{"formula": "tetragonal LiH2N", "sg": "P4_2/ncm", "xc": "PBE+D3(BJ)", "mass density [g cm⁻³]": 1.369, "mean nearest-neighbour (NN) spacing [Å]": 1.291, "cell length a [Å]": 3.564, "lattice parameter c [Å]": 8.768, "min. NN distance for Li [Å]": 2.069, "measured": "LiH2N (I-4): density = 1.178 g/cm³ (290.65 K)"}
{"formula": "monoclinic ordered KSn0.5Ge0.5I3", "sg": "Pm", "xc": "r2SCAN", "mass density [g cm⁻³]": 3.907, "mean nearest-neighbour (NN) spacing [Å]": 2.977, "cell length a [Å]": 6.400, "cell length b [Å]": 8.452, "lattice parameter c [Å]": 8.607, "conventional-cell β [deg]": 109.8}
{"formula": "WOs2Al", "sg": "Fm-3m", "xc": "PBE", "mass density [g cm⁻³]": 16.79, "mean nearest-neighbour (NN) spacing [Å]": 2.668, "cell length a [Å]": 6.162, "avg. NN distance at the Os site (8 neighbors) [Å]": 2.668}
{"formula": "orthorhombic MnFePtPd", "sg": "Cmmm", "xc": "PBEsol", "remark": "doubtful", "mass density [g cm⁻³]": 12.42}
{"formula": "hexagonal ScTl3C3", "sg": "P6_3/mmc", "xc": "PBE", "mass density [g cm⁻³]": 9.329, "mean nearest-neighbour (NN) spacing [Å]": 2.374, "cell length a [Å]": 3.757, "lattice parameter c [Å]": 20.22, "mean first-shell distance at the Tl site [Å]": 2.423}
{"formula": "monoclinic antimony(III) selenide", "sg": "C2/m", "xc": "r2SCAN+D3(BJ)", "mass density [g cm⁻³]": 5.676, "mean nearest-neighbour (NN) spacing [Å]": 2.620, "cell length a [Å]": 14.69, "cell length b [Å]": 3.954, "lattice parameter c [Å]": 9.740, "conventional-cell β [deg]": 96.22, "measured": "Sb2Se3 (Pnma): density = 5.81 g/cm³ (300 K)"}
{"formula": "rhombohedral SrPbTe2", "sg": "R-3m", "xc": "PBE", "mass density [g cm⁻³]": 6.179, "mean nearest-neighbour (NN) spacing [Å]": 3.321, "cell length a [Å]": 4.706, "lattice parameter c [Å]": 23.12, "avg. NN distance at the Sr site (6 neighbors) [Å]": 3.352}
{"formula": "orthorhombic RbSrBi", "sg": "Imm2", "xc": "PBEsol", "mass density [g cm⁻³]": 5.002, "mean nearest-neighbour (NN) spacing [Å]": 3.478, "cell length a [Å]": 4.770, "cell length b [Å]": 5.651, "lattice parameter c [Å]": 18.82, "mean first-shell distance at the Rb site [Å]": 3.736}
{"formula": "monoclinic Sc2AlN3", "sg": "Cm", "xc": "PBEsol", "mass density [g cm⁻³]": 3.603, "mean nearest-neighbour (NN) spacing [Å]": 2.013, "cell length a [Å]": 10.89, "cell length b [Å]": 3.521, "lattice parameter c [Å]": 7.640, "conventional-cell β [deg]": 90.82}
{"formula": "trigonal HfZrTiSe6", "sg": "P3m1", "xc": "r2SCAN", "mass density [g cm⁻³]": 6.799, "mean nearest-neighbour (NN) spacing [Å]": 2.634, "cell length a [Å]": 4.937, "lattice parameter c [Å]": 9.157, "mean first-shell distance at the Se site [Å]": 3.016}
{"formula": "SiO2", "sg": "C2/m", "xc": "PBEsol", "mass density [g cm⁻³]": 3.656, "mean nearest-neighbour (NN) spacing [Å]": 1.689, "cell length a [Å]": 10.60, "cell length b [Å]": 3.464, "lattice parameter c [Å]": 6.173, "conventional-cell β [deg]": 105.5, "measured": "SiO2 (amorphous): density = 2.27 g/cm³ (300 K)"}
{"formula": "tetragonal CuCdSnO3", "sg": "P4mm", "xc": "r2SCAN+D3(BJ)", "mass density [g cm⁻³]": 7.293, "mean nearest-neighbour (NN) spacing [Å]": 2.091, "cell length a [Å]": 3.804, "lattice parameter c [Å]": 10.79, "avg. NN distance at the Cu site (4 neighbors) [Å]": 1.921}
{"formula": "hexagonal GeSi2C3", "sg": "P6_3mc", "xc": "PBEsol", "mass density [g cm⁻³]": 4.205, "mean nearest-neighbour (NN) spacing [Å]": 1.897, "cell length a [Å]": 3.129, "lattice parameter c [Å]": 15.35, "avg. NN distance at the Ge site (4 neighbors) [Å]": 1.950}
{"formula": "orthorhombic BaSrSnTiO6", "sg": "Pmmm", "xc": "PBEsol", "mass density [g cm⁻³]": 6.226, "mean nearest-neighbour (NN) spacing [Å]": 2.148, "cell length a [Å]": 4.030, "cell length b [Å]": 5.669, "lattice parameter c [Å]": 5.691, "avg. NN distance at the Sn site (6 neighbors) [Å]": 2.046}
{"formula": "hexagonal GaB5N6", "sg": "P-62m", "xc": "r2SCAN+D3(BJ)", "mass density [g cm⁻³]": 3.007, "mean nearest-neighbour (NN) spacing [Å]": 1.487, "cell length a [Å]": 4.532, "lattice parameter c [Å]": 6.451, "avg. NN distance at the Ga site (3 neighbors) [Å]": 1.757}
{"formula": "tetragonal RbBiRu2O6", "sg": "P4/mmm", "xc": "r2SCAN", "mass density [g cm⁻³]": 8.019, "mean nearest-neighbour (NN) spacing [Å]": 2.109, "cell length a [Å]": 4.032, "lattice parameter c [Å]": 7.547, "avg. NN distance at the Rb site (12 neighbors) [Å]": 2.925}
{"formula": "tetragonal ordered Cs0.25Rb0.75Au", "sg": "P4/mmm", "case": "P4/mmm ordered phase, 50% dissimilar pairs", "xc": "r2SCAN", "mass density [g cm⁻³]": 6.841, "mean nearest-neighbour (NN) spacing [Å]": 3.572}
{"formula": "trigonal Mn3Co6Ga2Si", "sg": "P-3m1", "xc": "PBEsol", "mass density [g cm⁻³]": 8.618, "mean nearest-neighbour (NN) spacing [Å]": 2.393, "cell length a [Å]": 3.964, "lattice parameter c [Å]": 9.714, "avg. NN distance at the Si site (8 neighbors) [Å]": 2.396}
{"formula": "tetragonal CdSnO2", "sg": "P4mm", "xc": "PBE+D3(BJ)", "mass density [g cm⁻³]": 6.410, "mean nearest-neighbour (NN) spacing [Å]": 2.217, "cell length a [Å]": 3.961, "avg. NN distance at the Cd site (4 neighbors) [Å]": 2.231}
{"formula": "monoclinic Ca4PTaS8", "sg": "C2/m", "xc": "PBE", "mass density [g cm⁻³]": 3.255, "mean nearest-neighbour (NN) spacing [Å]": 2.532, "cell length a [Å]": 15.05, "cell length b [Å]": 4.754, "lattice parameter c [Å]": 9.410, "conventional-cell β [deg]": 107.7}
{"formula": "B20 CoSi", "sg": "P213", "case": "-2% biaxial strain in the (001) plane", "xc": "PBEsol", "mass density [g cm⁻³]": 7.013, "mean nearest-neighbour (NN) spacing [Å]": 2.273, "shortest bond length from Co to its first coordination sphere [Å]": 2.273, "longest Co–neighbour distance in the first coordination sphere [Å]": 2.712, "lattice strain perpendicular to the (001) planes [%]": 1.696, "measured": "unstrained CoSi (P213): density = 6.582 g/cm³ (X-ray)"}
{"formula": "monoclinic PbGe3Si2N8", "sg": "C2", "xc": "PBEsol", "mass density [g cm⁻³]": 6.089, "mean nearest-neighbour (NN) spacing [Å]": 1.786, "cell length a [Å]": 9.595, "cell length b [Å]": 6.977, "lattice parameter c [Å]": 6.721, "conventional-cell β [deg]": 134.0}
{"formula": "orthorhombic Pt3Ge3BC", "sg": "Amm2", "xc": "PBE", "mass density [g cm⁻³]": 9.149, "mean nearest-neighbour (NN) spacing [Å]": 2.187, "cell length a [Å]": 2.785, "cell length b [Å]": 6.802, "lattice parameter c [Å]": 15.82, "mean first-shell distance at the Ge site [Å]": 3.023}
{"formula": "PbZnSSe", "sg": "P4/mmm", "xc": "PBEsol", "mass density [g cm⁻³]": 7.137, "mean nearest-neighbour (NN) spacing [Å]": 2.789, "cell length a [Å]": 3.944, "lattice parameter c [Å]": 5.736, "avg. NN distance at the Zn site (6 neighbors) [Å]": 2.816}